Simulation summary

Crystal  Symmetry  Method  Remark  Longitudinal speed of sound in a polycrystal [km/s]  Transverse speed of sound in a polycrystal [km/s]  Elastic Debye temperature [K]
Cr2CuRuNi2Ga2  C222, #21  GGA-PBEsol  not the ground state  5.542  2.744  398.6